Computed values

compound	space group	case	method	remark	result
In$_2$O$_3$ in the amorphous phase	-	In atom (bonded to 5 O; 3.97 Å from the defect) at an O vacancy (charge 0; the missing O was bonded to 3 In; nearest metals In at 1.7 Å, In at 2.1 Å, In at 2.3 Å, In at 3.3 Å and In at 4.0 Å)	LAK on r2SCAN geometries	such values missed their lab check, which had only other elements; a learned potential made the glass; the structure isn't a minimum in HSE06; it may ionize in a larger cell	quadrupole coupling C_Q of ¹¹⁵In -100 MHz
the gas-phase ion-pair formation e⁻ + TeOBr2 → TeOBr⁺ + Br⁻ + e⁻	-	-	CCSD(T)//ωB97X-D3(BJ)	not checked against measurements	thermochemical threshold energy at 0 K 7.66 eV
hydroxylated monoclinic ZrO2(-111), with 4.5 bridging OH per nm²	-	reaction MoOCl4 → MoOCl3* + Cl*, 1.33 nm² cell	rev-vdW-DF2//r2SCAN+rVV10	r2SCAN+rVV10 missed its lab check on barriers; includes a rearrangement of the surface	activation barrier (from the adsorbed state) 0.77 eV
β-ZrF$_4$(-111) surface	-	reaction Zr* + TMEDA(g) → Zr(TMEDA)* (TMEDA = tetramethylethylenediamine) at a top Zr atom (originally bonded to 6 F), 1.80 nm² cell	HSE06-D3(BJ)//r2SCAN+rVV10	not checked against measurements	reaction energy of the ligand's uptake -1.59 eV
pair of neutral Sc and Os atoms in vacuum	-	lowest electronic state found, spin-unrestricted	scalar-relativistic ωB97M-V	unlike r2SCAN's	net number of unpaired spins (0.3 Å apart) 1
(In, F) co-substituted perovskite SrTiO$_3$ (1 In on Ti sites and 1 F on O sites per 8 formula units)	-	lowest arrangement found, stress-free, space group P1, pseudocubic axes a ≤ b ≤ c	DFT (LDA)	the same calculation in r2SCAN+rVV10 missed its lab check; the cell is polar, so this may be a frozen ferroelectric's response; omits the quantum motion that keeps real SrTiO3 non-polar	soft-mode frequency along a 46 cm-1; soft-mode frequency along b 63 cm-1; soft-mode frequency along c 130 cm-1; soft-mode share of the ionic permittivity along a 0.12; soft-mode share of the ionic permittivity along b 0.20; soft-mode share of the ionic permittivity along c 0.15
the L12 Al3Sc(111) / about 10 Å of melt-quenched TiN / L12 Al3Sc(111) junction	-	the lowest in energy of 3 small samples, listed from the bottom up, close-packed rows parallel, the two leads twinned	DFT-PBEsol	the same calculation in r2SCAN missed its lab check; a learned potential made the glass; the film has reacted with the leads	rigid work of separation (at the weakest rigid cut) 2.67 J/m²; rigid work of separation (between the lower Al3Sc and the TiN) 7.41 J/m²; rigid work of separation (between the TiN and the upper Al3Sc) 3.47 J/m²
polar o-phase (Pca21) HfO$_2$ (111) film with 8 layers of metal ions and vacuum on both sides	-	polar axis c, with 4 H2O taken up on each face per 45 Å² cell	r2SCAN+rVV10	not checked against measurements; includes the effect of the field from its faces' net charge	excess energy per surface area (mean of both faces, relative to the crystal and free H2O at 0 K) -0.028 J/m²; energy relative to the bulk monoclinic (P21/c) phase and free H2O at 0 K 39.9 meV per cation
hydrogenated amorphous silicon-carbon alloy (a-SiC:H) with 42 at.% H (model composition Si$_{40}$C$_{44}$H$_{60}$)	-	one N2 molecule	r2SCAN+rVV10	not checked against measurements; the glass is a bond-switching model; in some cells the top is approximate, as no saddle converged	barrier to permeation (highest point of the easiest path through the glass, relative to the free gas, median over 5 cells) 1.97 eV; barrier to permeation with zero-point energy (highest point of the easiest path through the glass, relative to the free gas, median over 5 cells) 2.03 eV; barrier to diffusion (highest point of the easiest path through the glass, relative to the lowest site, median over 5 cells) 1.88 eV; barrier to diffusion with zero-point energy (highest point of the easiest path through the glass, relative to the lowest site, median over 5 cells) 1.88 eV
reaction TaCp(CO)4* + H* → Ta(CO)4* + CpH* on Al-terminated Al3Ta(110)	-	-	r2SCAN+rVV10//rev-vdW-DF2	the same calculation in rev-vdW-DF2 missed its lab check; the surface itself rearranges; only an estimate, as no saddle converged	activation barrier from the separately adsorbed reactants 2.17 eV
InGaZnO$_4$ (amorphous, low density, 5.24 g/cm³)	-	O atom (bonded to 2 In and 2 Zn at 2.03 to 2.29 Å), defect-free, quenched sample 5	LAK on r2SCAN geometries	such values missed their lab check; a learned potential made the glass	quadrupole coupling C_Q of ¹⁷O -1.83 MHz
the gas-phase reaction Sb(OiPr)3 + NH3 → Sb(NH2)(OiPr)2 + iPrOH	-	-	CCSD(T)//PBE0-D3(BJ)	not checked against measurements	reaction enthalpy at 298 K 37.4 kJ/mol
rutile titanium(IV) oxide	-	V$_{O}$ center, charge +1, spin 1/2, about Cs symmetry, nucleus: Ti with 6 O at 1.99 to 2.05 Å, with the most spin	r2SCAN on HSE06 geometries	the defect's images may have set the spin's place; its structure isn't quite that of the measured centre	net spin on the atom (in its Voronoi cell) 0.500 electrons
Ge_2O≡Ge dangling bond near the Ge(001)/GeO$_2$ interface	-	0.9 Å into the Ge from interface 1, total charge 0, reaction: Ge-H → bare Ge + H on a nearby anion	DFT (r2SCAN)	one path at one site in one model; only H's modes are counted; not checked against measurements	zero-point correction to the forward barrier (with hydrogen) -0.081 eV; zero-point correction to the forward barrier (with deuterium) -0.057 eV; zero-point correction to the reverse barrier (with hydrogen) -0.135 eV; zero-point correction to the reverse barrier (with deuterium) -0.096 eV; zero-point correction to the reaction energy (with hydrogen) 0.054 eV; zero-point correction to the reaction energy (with deuterium) 0.039 eV
one N atom replacing one O atom in amorphous Ga-Zn oxide (Ga:Zn atomic ratio 1:1)	-	at an O site originally bonded to Ga at 1.83 Å, Zn at 1.97 Å, Zn at 2.07 Å, Zn at 2.31 Å, Fermi level at the conduction band minimum, against ½N2 and ½O2	HISS	a learned potential made the glass; not checked against measurements, and a related check on crystals missed; one site in one model	formation energy (charge +1) 6.88 eV; formation energy (charge -1) 3.42 eV
RuH$_2$(PF$_3$)$_4$(ads) on CO-precovered Ru(0001) with a CO areal density of 5.7 × 10^14 cm⁻²	-	1.59 nm² cell	rev-vdW-DF2	it may split as it lands	net Bader charge on the adsorbate -0.54 e; work function change on adsorption -0.25 eV; highest harmonic wavenumber of the adsorbate 1320 cm-1
a-InGaZnO (In:Ga:Zn = 1:2:1)	-	Zn atom (bonded to 4 O and 1 H; to 5 O without the defect; 1.92 Å from the defect) at an O vacancy holding one H (charge -1; as H on metal; the missing O was bonded to 1 In and 2 Ga; nearest metals In at 1.6 Å, Ga at 1.7 Å, Ga at 2.0 Å, Zn at 3.4 Å and In at 3.8 Å)	LAK on r2SCAN geometries	such values missed their lab check; a learned potential made the glass; metals trap two of the electrons, and in HSE06 such forms are almost never as stable as charge +1	quadrupole coupling C_Q of ⁶⁷Zn 30.3 MHz
vacant O site near the boundary between non-crystalline SiO$_2$ and non-crystalline InGaZnO$_4$ (model 2)	-	1.2 Å into the amorphous InGaZnO4 from interface 1, total charge 0, reaction: the O vacancy + H2 → 2 H on its cations	RPBE	one path at one site in one model; not checked against measurements	energy of the initial state relative to the neutral site alone and H2 in the gas 0.53 eV; energy of the transition state relative to the neutral site alone and H2 in the gas 1.55 eV
α-cristobalite SiO2(101) with 4.9 single silanols per nm²	-	reaction O-HfBr3* + H2O + H2O → O-HfBr2(OH)* + HBr + H2O (co-reactant's ligand exchange; following O-H* + HfBr4 → O-HfBr3* + HBr; the grafted Hf is bonded to one O and one OH of the surface), 1.63 nm² cell	RPBE//r2SCAN+rVV10	r2SCAN+rVV10 missed its lab check on barriers; a lower path may exist; the products lie above the transition state; the saddle covers only part of the step	activation barrier (from the adsorbed state) 0.94 eV; transition-state energy (relative to the separated reactants) 0.14 eV; overall barrier (largest rise from any state to a later one, desorption included) 0.97 eV
Si-C bond breaking in the SiF$_3$-CH$_2$SiH$_3$ model cluster for SiC or SiCO (etch species: OH⁻, solvent: water)	-	3 further explicit waters, etchant at 1 mol/L, associative path	ωB97M-V/SMD//B3LYP-D4	this method missed its lab check	electronic energy of the reactant complex relative to the separated reactants -21.6 kJ/mol; electronic energy of the intermediate relative to the separated reactants (adduct) -132.1 kJ/mol; electronic energy of the second transition state relative to the separated reactants (Si-O forms, Si-C breaks and H transfer) 10.2 kJ/mol; electronic energy of the product complex relative to the separated reactants -221.2 kJ/mol
hexafluorobutadiene adsorbed on bare β-Ga2O3(010)	-	coverage 0.73 per nm², intact	r2SCAN+rVV10	not checked against measurements; the surface is metastable, as it has a lower form; at best metastable, as a reacted form is lower in r2SCAN+rVV10; a bond of the surface opens	adsorption energy (negative if bound) -3.00 eV
4H-carborundum	P6$_3$mc	V$_{C}$–B$_{C}$, 4H polytype, charge -1, on the C site with 4 Si at 1.89 Å, atom: C with 4 Si at 1.85 to 1.89 Å, 3.1 Å from the defect	PBEsol ΔSCF on r2SCAN geometries	such values missed their lab check	core-level C 1s binding-energy shift (relative to the same site in the perfect crystal) -0.65 eV; core-level C 1s binding-energy shift (relative to the mean over C's sites in the perfect crystal) -0.68 eV
free-standing graphene with a divacancy whose 4 rim atoms are replaced by O	-	in a periodic sheet of 70 atoms	r2SCAN+rVV10	-	net spin moment 0.00 μB; radius of the widest straight channel through the sheet (to the nuclei) 1.90 Å; out-of-plane buckling 0.00 Å; largest displacement of an atom as the defect relaxes 0.10 Å
TiN (100), bare	-	reaction RuO4 → RuO3* + O* at a full inhibitor layer of butanethiol (bound by BuSH → C4H9S* + ½ H2; 5.6 per nm²), 1.78 nm² cell, gas at 10 Pa	transition-state theory on optB88-vdW//r2SCAN+rVV10	not checked against measurements; a surface atom is drawn up, over an unknown barrier; from a constrained structure, not a true saddle; other bonds change too; the inhibitors move aside, over an unknown barrier; the reference layer relaxed to a lower form; the top may be a constrained point on the way into the layer; with estimated vibrations	log10 of the net rate per site in s⁻¹, ignoring competing reactions (150 °C) -11.1; log10 of the net rate per site in s⁻¹, ignoring competing reactions (250 °C) -8.8; log10 of the net rate per site in s⁻¹, ignoring competing reactions (350 °C) -7.3
rutile GeO2	P42/mnm	Ru on Ge's site, in its lowest form at each charge	hybrid DFT (HSE06)	the supercell may bias an open shell's anisotropy; not checked against measurements	transition level above the valence band top at a hydrostatic volume change of -1.5% (0/-1) 2.966 eV; transition level above the valence band top at a hydrostatic volume change of +1.5% (0/-1) 2.872 eV; transition level above the valence band top at -2% biaxial strain in the (001) plane (0/-1) 3.018 eV; transition level above the valence band top at +2% biaxial strain in the (001) plane (0/-1) 2.852 eV; transition level above the valence band top at -1% strain under uniaxial stress along [100] (0/-1) 2.935 eV; transition level above the valence band top at +1% strain under uniaxial stress along [100] (0/-1) 2.912 eV
reaction ZrCl4* + Si* → ZrCl3* + SiCl* on Si-terminated ZrSi2(021) (axes c < a < b)	-	-	harmonic transition-state theory on RPBE//rev-vdW-DF2	-	log10 of the forward rate constant in s⁻¹ (200 °C, per site at unit coverages) 6.5; log10 of the forward rate constant in s⁻¹ (300 °C, per site at unit coverages) 7.6; log10 of the forward rate constant in s⁻¹ (400 °C, per site at unit coverages) 8.3; log10 of the backward rate constant in s⁻¹ (300 °C, per site at unit coverages) 1.7
SiO$_2$ layer on the (110) surface of silicon	-	O atom (bonded to 2 Si at 1.61 to 1.64 Å with an angle of 137°; 2.6 Å from the defect's centre; 5.4 Å into the amorphous SiO2 from the interface) at an O vacancy (charge 0; 4.7 Å into the amorphous SiO2 from the interface) in a stack	PBEsol ΔSCF on HSE06 geometries	atoms' shifts narrowly missed their lab check; one small model of the interface	core-level O 1s binding-energy shift (relative to the same atom without the defect) -0.29 eV; initial-state part of the O 1s shift (relative to the same atom without the defect) -0.05 eV; final-state (screening) part of the O 1s shift (relative to the same atom without the defect) -0.24 eV
a-InGaZnO (In:Ga:Zn = 2:1:1)	-	O atom (bonded to 1 In, 1 Ga and 2 Zn; 3.24 Å from the defect) at interstitial H (charge -1; as a hydroxyl; nearest metals Zn at 2.5 Å, Zn at 2.6 Å, In at 2.6 Å, In at 2.8 Å and Ga at 2.8 Å)	LAK on r2SCAN geometries	such values missed their lab check; a learned potential made the glass; metals trap two of the electrons, and in HSE06 such forms are almost never as stable as charge +1; includes a lasting rearrangement of the glass	quadrupole coupling C_Q of ¹⁷O -2.32 MHz
interstitial H in amorphous In-Ga oxide (In:Ga = 1:1)	-	charge +1, as a hydroxyl whose O is bonded to Ga at 1.86 Å, In at 2.14 Å, with the next O 1.46 Å from H	DFT (r2SCAN)	a learned potential made the glass; this method's wavenumbers just missed their lab check	harmonic O-H stretch wavenumber 2337 cm-1; O-H bond length 1.038 Å; Bader charge of H 0.64 e
thermal ALD of Mo3Si on Si-terminated Mo3Si(110) from Mo((CH3)3CN)2(N(CH3)2)2, then SiH3N(CH3)2	-	doses: 10 Pa for 2 s then 100 Pa for 10 s, with 5 s purges	a mean-field microkinetic model on rev-vdW-DF2 (worse than guessing on published processes)	this model missed its lab check; growth from the precursor alone may be false; the model has no sink for the precursor's carbon, so any that stays limits growth; saturation is unsure, as dense layers rebuild the surface; self-limited growth, off the film's composition, with solid C favoured	net Mo growth per cycle (300 °C) 12 atoms/nm²; net Si growth per cycle (300 °C) 25 atoms/nm²
CH$_3$CH(CH$_3$)CH$_3$ on the mixed hafnium/nitrogen-terminated HfN (100) surface	-	-	detailed balance with unit sticking on r2SCAN+rVV10//rev-vdW-DF2	the same calculation in rev-vdW-DF2 missed its lab check on binding energies; the program warned about an electronic state	log10 of the desorption rate constant in s⁻¹ (200 °C) 9.9; log10 of the desorption rate constant in s⁻¹ (300 °C) 10.8; log10 of the desorption rate constant in s⁻¹ (400 °C) 11.5
N diffusion in bulk Rh	-	-	DFT-PBEsol	the same calculation in r2SCAN missed its lab check	energy of the substitutional N above the most stable state of N there 1.64 eV; energy of the interstitial N above the most stable state of N there 0.00 eV